First-principles data

## fluorinated monoclinic HfO₂(001) with 7.6 × 10¹⁴ bridging F atoms/cm², surface Hf atom (bonded to 4 O and 2 F, and to O of the adsorbate; 0.9 Å below the adsorbate-free surface's top heavy atom) beside intact adsorbed MoO2Cl2, surface concentration Γ = 0.95 nm⁻²
r2SCAN+rVV10 results
remark: one of several forms of this termination; the surface is metastable, as it has a lower form; partly dissociated, with a bond stretched by over 18%
shortest Hf–O bond: 1.93 Å
distance from Hf to its farthest bonded O neighbor: 2.32 Å
shortest Hf–F bond: 2.09 Å
distance from Hf to its farthest bonded F neighbor: 2.16 Å
substrate–adsorbate bond distance d(Hf–O): 2.21 Å